First-principles data

Al9Si2O16(BO3) in #8 | r²SCAN (remark: signs depend on the cell's orientation) | piezoelectric strain coefficient (d31): -2.6 pC/N | piezoelectric strain coefficient (d32): 1.6 pC/N | piezoelectric strain coefficient (d33): -0.4 pC/N | piezoelectric strain coefficient (d35): -2.7 pC/N